## ZrO2 (polar orthorhombic, No. 29) doped with Ca and Nb on 6.25% and 12.5% of the cation sites respectively, zero stress, single Zr26Nb4Ca2O64 SQS, single domain, axis 1 ∥ long axis, axis 3 ∥ P (fluorite reference)
r²SCAN results
remark: not checked against measurements
elastic modulus C11: 298 GPa
elastic modulus C22: 364 GPa
elastic modulus C33: 368 GPa
elastic modulus C23: 123 GPa
elastic modulus C13: 92 GPa
elastic modulus C12: 112 GPa

## transition state of the gas-phase ligand exchange Ni(CH2CHCH2)Cp + Al(C2H5)3 → Ni(C2H5)Cp + Al(CH2CHCH2)(C2H5)2, step 2 of the 2-step path with 2S+1 = 1
ωB97X-D3(BJ) results
remark: spin-contaminated
Mayer bond order for the additional inter-reactant Ni-H bond: 0.20
Σq_Hirshfeld (atoms of reactant 1): -0.03 e
magnitude of the net spin population on the first reactant's atoms: 0.01

## cubic La2O3 in Ia-3, C on La's site, on the 24d site with 6 O neighbours at a mean 2.45 Å
DD-RSH-CAM results
remark: r2SCAN misplaces the host's 4f levels; a lower state may be missing; the host's gap may be too wide; this method missed its lab check
transition level ε(+1/-1) measured from the VBM: 4.63 eV
transition level ε(+1/-1) measured down from the CBM: 1.58 eV

## interstitial N2 molecule in InGaZnO4 (amorphous, 3 K/ps cooling), relative to N2 gas with EF at the conduction band minimum, for a void-adjacent site whose q = 0 configuration is molecular N2 with neither N metal-bound
DD-PBE0 results
remark: a learned potential made the glass; not checked against measurements; without dispersion; one site in one model; includes a lasting rearrangement of the glass
energy required to form the defect in charge state 0: 1.45 eV

## CoCl2(10-14) with a single extra CoCl2 formula unit, reaction Co(NMe3)* + NMe3(g) → Co(NMe3)2* at the added Co atom (originally bonded to 4 Cl), 1.49 nm² slab cell
HSE06-D3(BJ)//r2SCAN+rVV10 results
remark: not checked against measurements
ΔE_uptake of the ligand: -0.54 eV

## Ga–O bond scission in Ga(OH)2(H2O)–OZn(OH)(H2O)2 (cluster model of In-, Ga-, Zn- or Sn-based oxides like IGZO or ITO) by H3PO4 in water, extra explicit H2O: 3, etchant: 1 mol/L, pathway: direct, no adduct
PBE0-D3(BJ)/SMD//B3LYP-D4 results
remark: this method missed its lab check; includes the metal's uptake of water; the metal may hold too few waters; forms with a further bridge, which can be much lower, were left out
G(reactant complex) − G(separated reactants) at 25 °C: -53.8 kJ/mol
TS Gibbs energy relative to the separated reactants at 25 °C (Ga-O formation, Ga-O rupture, H transfer): -9.5 kJ/mol
product-complex free energy at 25 °C, referenced to the free reactants: -61.9 kJ/mol

## non-crystalline Ga-Zn oxide of metal composition Ga:Zn = 1:2, O atom (neighbours Ga at 1.82 Å (which has 4 O), Zn at 1.92 Å (4 O), Zn at 1.93 Å (4 O); 2.99 Å from the defect) at an O vacancy (charge 0; the missing O was bonded to 4 Zn; nearest metals Zn at 1.5 Å, Zn at 1.5 Å, Zn at 1.8 Å, Ga at 2.9 Å and Zn at 3.0 Å)
LAK with a full core hole on r2SCAN geometries results
remark: such values missed their lab check; a learned potential made the glass
ΔE_onset (O K-edge XAS, relative to the same atom without the defect): -0.45 eV
O K-edge absorption centroid shift relative to the same atom without the defect: 0.08 eV

## bare HfO2(-111) in the monoclinic phase, reaction MoF6 → MoF5* + F* (dissociative adsorption), in-plane supercell area 1.31 nm²
HSE06-D3(BJ)//r2SCAN+rVV10 results
remark: not checked against measurements
binding energy before reaction (negative if bound): -2.64 eV

## Al(CH3) overlayer on Rh(100), slab cell with a surface area of 1.16 nm²
rev-vdW-DF2 results
remark: not checked against measurements
E_f per adsorbate at 0.9 nm⁻² (average, referenced to Al(s), CH4(g) and H2(g)): -1.75 eV
E_f per adsorbate at 6.9 nm⁻² (average, referenced to Al(s), CH4(g) and H2(g)): -1.94 eV
E_f per adsorbate at 8.6 nm⁻² (average, referenced to Al(s), CH4(g) and H2(g)): -1.77 eV
E_f per adsorbate at 10.3 nm⁻² (average, referenced to Al(s), CH4(g) and H2(g)): -1.50 eV

## a-SiO2 (4.1 OH/nm²), C atom (bonded to H, O and 2 C; one of 4 alike) of intact adsorbed Hf(OiPr)4, at a coverage of 0.34/nm²
PBEsol ΔSCF on r2SCAN+rVV10 geometries results
remark: not checked against measurements; one small patch, and a learned potential made the glass; the surface is metastable, as it has a lower form; at best metastable, as a reacted form is lower
core-level C 1s binding-energy shift (relative to C bonded to H, O and 2 C in gaseous Hf(OiPr)4): -0.25 eV

## niobium monocarbide (NbC) in Fm-3m, No. 225, Na diffusion via vacancies, occupying the Nb lattice site, associated with a missing Nb atom
optB86b-vdW on r2SCAN geometries results
remark: not checked against measurements; an upper bound; activation energies built on it missed their lab check
migration energy for three-dimensional diffusion: 4.49 eV
E_saddle,max (solute hops) − E_min (solute–vacancy pair): 2.77 eV

## non-crystalline In-Ga oxide of metal composition In:Ga = 2:1, O atom (bonded to 4 In; 2.61 Å from the defect) at an O vacancy with one H 4.3 Å away (charge -1; as H on metal; the missing O was bonded to 2 In and 1 Ga; the metals nearest to the vacant site are In at 1.8 Å, In at 2.0 Å, In at 2.2 Å, In at 2.3 Å and In at 3.8 Å)
HSE06 on r2SCAN geometries results
remark: such values missed their lab check; a learned potential made the glass; it may ionize in a larger cell; metals trap two of the electrons, and in HSE06 such forms are almost never as stable as charge +1
¹⁷O quadrupolar coupling constant C_Q: 3.38 MHz

## hydroxylated β-Ga2O3(010) (5.8 terminal OH/nm², 5.8 bridging OH/nm²), surface O atom (bonded to 2 Ga, and to Ga of the adsorbate; 1.7 Å below the adsorbate-free surface's top heavy atom; one of 2 alike) beside the adsorbed product of the step O-H* + O-GaMe2* → (O)2GaMe* + CH4 (earlier: GaMe3 binds at O-H and loses Me as CH4), at a coverage of 0.73/nm²
PBEsol ΔSCF on r2SCAN+rVV10 geometries results
remark: its lab check passed, but had no case like this; the product may have lower forms
O 1s core ionization energy (relative to the vacuum level of the surface with no adsorbate, calibrated using one experimental peak): 535.65 eV
XPS chemical shift of O 1s from the substrate component: -0.12 eV

## a 5-atom Cu cluster on bare GaAs(110), lowest form found, unreacted with the surface
rev-vdW-DF2 results
remark: the same calculation in r2SCAN+rVV10 missed its lab check; may include a change of the surface itself; an atom lies within the surface; the intact adatom is only metastable
energy released per atom when isolated adatoms aggregate into the cluster (positive if exothermic): 0.69 eV

## uncovered (110) face of molybdenum, band of the bend of CH bonded to two C and Co (the 6th highest in wavenumber of 6 such; 5 modes per cell) at the reacting site after the step CoCp(CO)2 → Co(C5H5)(CO)* + CO*, 1.1 nm² per periodic cell
rev-vdW-DF2 results
remark: not checked against measurements; the product may have lower forms
IR intensity per cell with the field normal to the surface: 34 km/mol

## gas-phase dissociative ionization e⁻ + V(NMe2)2 → V(NMe2)⁺ + NMe2 + 2 e⁻
CCSD(T)//ωB97X-D3(BJ) results
remark: not checked against measurements
reaction threshold energy from thermochemistry at 0 K: 9.62 eV

## Nb_4 cluster on the clean AlN(10-10) surface, before reaction with the surface
GGA-PBEsol results
remark: the same calculation in r2SCAN+rVV10 missed its lab check; the flat form isn't level
total energy difference, heaped or upright configuration minus flat-lying configuration: 1.05 eV

## amorphous In-Ga-Zn oxide (In:Ga:Zn = 3:2:1), O atom (bonded to 1 In and 2 Ga; 3.48 Å from the defect) at interstitial H (charge +1; as a hydroxyl; nearest metals Zn at 2.4 Å, In at 2.6 Å, Zn at 2.8 Å, Ga at 3.2 Å and Ga at 3.4 Å)
HSE06 on r2SCAN geometries results
remark: such values missed their lab check; a learned potential made the glass
¹⁷O quadrupolar coupling constant C_Q: 6.36 MHz

## alpha-Al2O3 in R-3c, La on Al's site next to Zr on Al's site, charge +2, spin 1/2, about C1 symmetry, nucleus: O with 3 Al at 1.87 to 1.94 Å, 1 O at 2.09 Å and 1 La at 2.21 Å, 2.09 Å from the atom with the most spin
HSE results
p-orbital spin population in the atom's PAW sphere: 0.321 electrons

## Si(OSiH3)(CH3)2-OSiH3 + H2O reaction (aqueous, NH3-assisted, Si-O cleavage, low-k OSG cluster model), 3 additional explicit water molecules, 1 M etchant, associative mechanism
ωB97M-V/C-PCM//B3LYP-D4 results
remark: this method missed its lab check
G(reactant complex) − G(separated reactants) at 25 °C: 41.8 kJ/mol
activation free energy ΔG‡ from the isolated reactants to TS1 at 25 °C (H transfer with formation of the Si-O bond): 85.5 kJ/mol
ΔGIM relative to the sum of the isolated reactants (adduct intermediate, T = 25 °C): 80.0 kJ/mol
Gibbs free energy of TS2 (Si–O bond cleavage) relative to the separated reactants at 25 °C: 92.4 kJ/mol
product-complex free energy at 25 °C, referenced to the free reactants: 39.7 kJ/mol

## Os monomer on bare InP(110)
r2SCAN+rVV10 results
remark: this method missed its lab check on metal adatoms; a lower site may have been missed; one such structure, met by chance
E_ads relative to the isolated atom, incorporated or surface-restructured configuration: -5.180 eV

## heavily Mn-doped Si3Ge (P-4m2) with 2.08% substitution on the Si sublattice (7.5×10²⁰ cm⁻³), ordered-alloy crystal, periodically repeated neutral dopant, C2v site next to 2 Si and 2 Ge, fixed undoped r2SCAN cell, no spin–orbit coupling
LAK on r2SCAN geometries results
remark: not checked against measurements; another form is close in energy, and other methods may prefer it; its carriers are neither clearly free nor bound; the valence band edge is ill-defined
computed mean energy of the second-lowest majority-spin impurity band in the gap above the valence band edge: 0.51 eV
computed onset of the second-lowest majority-spin impurity band in the band gap above the VBM: 0.31 eV
computed top edge of the second-lowest spin-majority impurity band in the band gap relative to the valence band maximum: 0.83 eV
occupation of the second-lowest majority-spin in-gap impurity band: 5 %
Mn-projected weight of the second-lowest majority-spin impurity band within the bandgap: 25 %
proportion of the second-lowest in-gap impurity band localised on the neighbours of Mn (majority spin): 31 %

## one tin atom on free-standing monolayer 1H-MoTe2 with one molybdenum vacancy
HSE06+rVV10 on r2SCAN+rVV10 geometries results
remark: not checked against measurements; leaving the opening costs more
through-sheet diffusion barrier from the deepest site: 2.09 eV

## Al8SbAs7 in F-43m, No. 216, Rh-for-Al substitution, ordered alloy, 16e Wyckoff site, mixed As3Sb1 coordination shell, average bond length 2.49 Å
r²SCAN results
remark: this charge state isn't settled
dNN(Rh–As) at q = 0: 2.39 Å
off-centre displacement of the Rh atom at charge 0: 0.22 Å